Formula & Space group & System & Method & Remark & Result \\
\hline
intermetallic Zr$_4$Al$_3$ & P6/mmm & - & optB88-vdW//rev-vdW-DF2 & - & harmonic enthalpy of formation at 298 K -0.464 eV/atom \\
Ni(acac)2 adsorbed on Al/Ni-terminated NiAl(110) & - & acac: acetylacetonate & RPBE//rev-vdW-DF2 & the same calculation in rev-vdW-DF2 missed its lab check & adsorption energy (negative if bound) 0.06 eV; formation energy (against Ni(s), CH4(g), H2O(g) and H2(g)) 12.92 eV \\
gas-phase reaction ScPh3 → ScPh2 + Ph & - & - & PBE0-D3(BJ) & not checked against measurements & bond dissociation enthalpy at 298 K 332.6 kJ/mol; reaction entropy at 298 K and 1 bar 196 J/(mol K) \\
α-titanium silicon carbide & - & r2SCAN structure & LAK + Boltzmann transport with a constant relaxation time & the same calculation in r2SCAN missed its lab check on Hall coefficients for a constant mean free path & ordinary weak-field Hall coefficient at 295 K (negative if electron-like) (field along a) -6.96 ×10⁻¹⁰ m³/C; ordinary weak-field Hall coefficient at 295 K (negative if electron-like) (field along c) 0.424 ×10⁻¹⁰ m³/C; ordinary weak-field Hall coefficient at 295 K (negative if electron-like) (averaged over directions) -4.50 ×10⁻¹⁰ m³/C \\
Si dangling bond with two Si and one O back bonds near the Si(001)/HfO$_2$ interface & - & 0.4 Å into the Si from interface 1, the upper (001) face of Si against HfO2, total charge +1, reaction: Si-H + H on an anion → bare Si + H2 & r²SCAN & one path at one site in one model; a doubtful saddle; no saddle lies above both ends; more than one step, with one saddle converged; the same calculation in HSE06 missed its lab check & forward barrier 2.21 eV \\
AlN (wurtzite), Sr content 8.33% and Si content 8.33% of cation sites & - & stress-free, one quasi-random Al40Sr4Si4N48 cell & r²SCAN & - & static permittivity perpendicular to c (at fixed strain) 8.77; static permittivity along c (at fixed strain) 10.96 \\
the aqueous equilibrium [InCl2(H2O)4]⁺ ⇌ [InCl2(OH)(H2O)3] + H⁺ & - & - & ωB97M-V/SMD//B3LYP-D4 with 12 explicit outer waters plus a DLPNO-CCSD(T) correction found without them & the same calculation in ωB97M-V/SMD missed its lab check; the method's mean absolute error on like measurements is 1.9 log units & pKa at 25 °C 7.7 \\
polar o-ZrO$_2$ with 3.12% of the cations replaced by Sr and 1.56% of the O sites left vacant as compensation & - & (001) film at 0% biaxial strain, one quasi-random Zr31SrO63 cell & r²SCAN+rVV10 & - & effective coordination number of Sr 6.3; mean bond length of Sr 2.444 Å; effective coordination number of Zr 6.6; mean bond length of Zr 2.143 Å; effective coordination number of O 3.3; mean bond length of O 2.144 Å \\
organosilicate glass (SiCOH) with two methyl groups to three Si (modelled as Si27C18O45H54) & - & reaction Si-CH3 + H2 → Si-H + CH4 of one molecule with one Si-CH3 bond, at one 1.83 Å bond picked as typical, with the attacked Si bonded to 3 O and 1 C, and the leaving C to 3 H and 1 Si at angles of 109°, 111° and 112° to the bond, at the transition state & r²SCAN+rVV10 & the glass is a bond-switching model; other bonds change too & imaginary wavenumber with the rest of the glass held still 1292 cm-1; distance from the attacked Si to the leaving C 2.15 Å; distance from the attacked Si to the molecule's attacking H 1.66 Å; distance from the molecule's attacking H to the transferred H 1.12 Å; distance from the leaving C to the transferred H 1.36 Å \\
amorphous InGaZnO$_4$ generated with a cooling rate of 270 K/ps & - & O atom (bonded to 2 In and 2 Zn; 3.83 Å from the defect) at an O vacancy holding two H (charge 0; as two H on metals; the missing O was bonded to 2 In and 1 Ga; nearest metals Ga at 1.8 Å, In at 2.3 Å, Zn at 2.8 Å, In at 2.9 Å and Zn at 3.5 Å) & LAK on r²SCAN geometries & such values missed their lab check; a learned potential made the glass; includes a lasting rearrangement of the glass & quadrupole coupling C_Q of ¹⁷O 1.61 MHz \\
single Mo atom adsorbed on the Cu(110) surface at a biaxial tensile strain of 1.5% & - & - & r²SCAN+rVV10 & not checked against measurements; the adatom is metastable, as it's lower once it enters or rearranges the surface & hopping diffusion barrier in the easiest direction 0.150 eV; hopping diffusion barrier in the second easiest direction 1.282 eV; barrier for exchange with a surface atom 0.250 eV \\
non-crystalline In-Zn oxide of metal composition In:Zn = 2:1 & - & O atom (bonded to 3 In and 1 Zn; 2.00 Å from the defect) at an O vacancy (charge +2; the missing O was bonded to 3 In and 1 Zn; nearest metals In at 2.1 Å, In at 2.2 Å, Zn at 2.3 Å, In at 2.7 Å and Zn at 3.2 Å) & HSE06 on r²SCAN geometries & such values missed their lab check; a learned potential made the glass; includes a lasting rearrangement of the glass & quadrupole coupling C_Q of ¹⁷O -1.58 MHz \\